Simulation summary

## wurtzite aluminium nitride (space group P6₃mc), Zr at the Al position adjacent to H in an interstitial position (Zr_Al–Hᵢ), charge -1, spin 1/2, about Cs symmetry, nucleus: Al with 4 N at 1.83 to 1.91 Å, 5.31 Å from the atom with the most spin
DD-PBE0 on HSE06 geometries results
remark: the sign means little, as η is near 1
²⁷Al nuclear quadrupole coupling constant (NQCC): -3.74 MHz

## θ-aluminium oxide, Hf at the Al position adjacent to Si at the Al position (HfAl–SiAl), charge +1, spin 1/2, on the Al site with 4 O at a mean 1.77 Å and the Al site with 6 O at a mean 1.93 Å, about Cs symmetry, nucleus: Al with 4 O at 1.76 to 1.79 Å, 2.99 Å from the atom with the most spin, mean of 2 alike
PBEsol on HSE06 geometries results
remark: this charge is never the stable one
²⁷Al nuclear quadrupole coupling constant (NQCC): -4.66 MHz
spin density integrated over the atom's Voronoi cell: 0.087 electrons